{"compound": "rock-salt cesium chloride", "method": "r2SCAN+rVV10", "average Bader charge of Cs [e]": 0.85, "average Bader charge of Cl [e]": -0.85}
{"compound": "InPtCa", "space_group": "No. 189", "method": "DFT-r2SCAN", "average Bader charge of Ca [e]": 1.40, "average Bader charge of Pt [e]": -1.62, "average Bader charge of In [e]": 0.22}
{"compound": "TbP5O14", "space_group": "P21/c", "method": "DFT-r2SCAN", "average Bader charge of Tb [e]": 2.43, "average Bader charge of P [e]": 3.89, "average Bader charge of O [e]": -1.56}
{"compound": "NaBa3Ir2O9", "space_group": "P63/mmc", "method": "DFT-r2SCAN", "average Bader charge of Na [e]": 0.88, "average Bader charge of Ba [e]": 1.63, "average Bader charge of Ir [e]": 2.05, "average Bader charge of O [e]": -1.10}